{"compound": "Bi2Te3", "system": "sheet, two layers, turned 180°, Te over Bi", "method": "LDA", "remark": "doubtful", "electron affinity [eV]": 4.64}